{"compound": "HfTaO4", "space_group": "P4/mmm", "method": "MS2", "DOS near E_F (about ±0.2 eV) [states/eV per atom]": 0.730}
{"compound": "cadmium mercury zinc sulfide (CdHgZnS₃)", "space_group": "P3m1", "method": "GW (G0W0@LDA)", "computed bandgap energy [eV]": 1.2}